Computed values

With r2SCAN ΔSCF, we obtain for the fluorine-aluminum pair (FO–AlHf) in monoclinic hafnia in P21/c (charge 0, on the O site with 3 Hf at 2.04 to 2.14 Å, atom: Hf with 6 O at 2.03 to 2.22 Å and 1 F at 2.16 Å, 2.2 Å from the defect) (remark: such values missed their lab check, which had only other elements; the frozen core may make Hf's shifts 10 to 20% too large) a core-level Hf 4f binding-energy shift (relative to the perfect crystal) of 0.32 eV, an initial-state part of the Hf 4f shift (relative to the perfect crystal) of 0.29 eV and a final-state (screening) part of the Hf 4f shift (relative to the perfect crystal) of 0.03 eV.